anatase-type TiO2 with Ti-site co-doping by 1 Mg and 2 Ta per 8 formula units, lowest arrangement found, stress-free, space group Cm, the ideal anatase cell's axes a ≤ b / PBEsol on r²SCAN+rVV10 geometries (remark: not checked against measurements) / average a-axis dynamical effective charge of tantalum: 6.45 e / ⟨Z*bb⟩ of Ta: 6.51 e / mean Born effective charge Z*cc of Ta: 6.69 e / average a-axis dynamical effective charge of titanium: 6.61 e / ⟨Z*bb⟩ of Ti: 6.57 e / mean Born effective charge Z*cc of Ti: 5.29 e
gas-phase electron-impact dissociative ionization ZrO2 + e⁻ → O⁺ + ZrO + 2e⁻ / B2GP-PLYP-D3(BJ)//ωB97X-D3(BJ) (remark: not checked against measurements; a ground state's spin is unsure) / thermochemical reaction threshold ΔE(0 K): 20.17 eV